First-principles data

| Formula | Case | Functional | Remark | Energy gained by moving H from an interstitial site 4.8 Å into GaN to the bound site, EF at the gap centre of GaN [eV] |
|---|---|---|---|---|
| nitrogen vacancy with an added hydrogen atom near the interface of SiO2 deposited on the polar faces of GaN | distance from interface 1 1.3 Å, within GaN, (0001) Ga-face in contact with SiO2 | HSE06 | one site in one model; the defect moves or rebonds away from this site; includes a wider rearrangement of the stack; an unsure charge correction; its depth differs with its charge; not checked against measurements | 0.57 |